Simulation summary

tetragonal Y-Ag-Cd compound Y2AgCd (P4/mmm), (001) plane strained biaxially by +1.2% by DFT-r2SCAN → strain normal to the (001) plane -1.147 %